formula  system  functional  remark  electronic contribution to the reaction energy [eV]  Gibbs reaction energy at 200 °C, all gases at 1 bar each [eV]  Gibbs reaction energy at 300 °C, all gases at 1 bar each [eV]  Gibbs reaction energy at 400 °C, all gases at 1 bar each [eV]
the reaction 1/2 [RhCl(PF3)2]2(g) + 1/6 (CH3)2NNH2(g) → Rh(s) + 2 PF3(g) + 1/3 HCN(g) + HCl(g)  -  optB88-vdW//rev-vdW-DF2  this method missed its lab check, putting depositions too far uphill  1.60  -0.65  -1.06  -1.46
overall reaction MoO2Cl2(g) + 3 HCOOH(g) → Mo(s) + 3 CO2(g) + 2 HCl(g) + 2 H2O(g)  -  r2SCAN+rVV10//rev-vdW-DF2  this method missed its lab check, putting depositions too far uphill  0.53  -1.39  -1.75  -2.11
reaction Ru(Me-amd)2(CO)2(g) + 2/5 (CH3)3CNH2(g) → Ru(s) + 16/5 CH3NHCHCH2(g) + 2 CO(g) + 3/5 N2(g)  Me-amd: N,N'-dimethylacetamidinate  RPBE//rev-vdW-DF2  this method missed its lab check, putting depositions too far uphill  2.72  -0.68  -1.33  -1.98